DFT results

formula & space group & system & functional & remark & result \\
\hline
VNb$_{2}$Ti$_{2}$N$_{5}$ & P3m1, no. 156 & - & DFT-PBEsol & - & elastic constant C33 816.8 GPa; elastic constant C44 169.5 GPa; Poisson's ratio (Hill average) 0.235; longitudinal speed of sound in a polycrystal 9.194 km/s; transverse speed of sound in a polycrystal 5.413 km/s; elastic Debye temperature 835.8 K \\
In2Al2As3Sb & R3m & - & r²SCAN+SOC & - & calculated band gap 0.0 eV \\
AlIn$_{3}$P$_{2}$N$_{2}$ & Pmm2, no. 25 & - & DFT-PBEsol & - & volume 18 Å³/atom \\
MgZnO2 & Pmmn & at 8 GPa & DFT-r2SCAN & - & longest distance from Zn to its first shell of neighbours 2.124 Å; change in volume -4.007 % \\
Ti$_{2}$Zr$_{2}$Se$_{7}$S & Cm, no. 8 & - & rVV10 & - & density of states within about 0.4 eV of the Fermi level 0.282 states/eV per atom; highest zone-centre vibration of the computed cell 299.4 cm⁻¹ \\
Al$_{4}$BSb$_{5}$ & Imm2, no. 44 & - & BLYP & - & volume 30 Å³/atom \\
VHf$_{3}$N$_{4}$ & P-6m2, no. 187 & on the lattice of Hf3NbN4 & DFT-r2SCAN & - & mean distance to the nearest neighbour 2.238 Å; mean distance from the V site to its 6 nearest neighbours 2.189 Å \\
CsKAuAs & P21/m & at 2 GPa & RS-DDH & - & calculated smallest direct gap 1.607 eV \\
NbB$_{4}$ & P6$_{3}$/mmc, no. 194 & - & LDA (VWN) & - & calculated band gap 0.0 eV \\
V$_{2}$LuYO$_{8}$ & I-4m2, no. 119 & - & HISS & - & calculated band gap 5.4 eV \\
Pt$_{2}$NaSe$_{3}$ & R-3m, no. 166 & - & DFT-r2SCAN & doubtful & mean electronic relative permittivity 10.33; long-wavelength refractive index (mean over directions) 3.215 \\
V$_{2}$CoS$_{6}$ & C2/m, no. 12 & - & rVV10+SOC & - & calculated band gap 0.0 eV \\
MoW$_{4}$Ta$_{2}$ & R-3m, no. 166 & +0.8% uniaxial strain along [0001] & BEEF-vdW & - & volume 17 Å³/atom \\
CuCaSi$_{3}$ & I4mm, no. 107 & - & DFT-r2SCAN & - & calculated band gap 0.0 eV \\
In$_{2}$Sb$_{2}$S$_{3}$Se$_{3}$ & R3m, no. 160 & -1% biaxial strain in the (0001) plane & PET-OMat-S+D3(BJ) (machine-learned potential) & without LO-TO splitting & highest zone-center phonon frequency 276 cm-1 \\
CuSiO3 & Pmma & +3% uniaxial strain along [010] & LC-ωPBE & not the ground state & net magnetic moment 0.2 μB/atom \\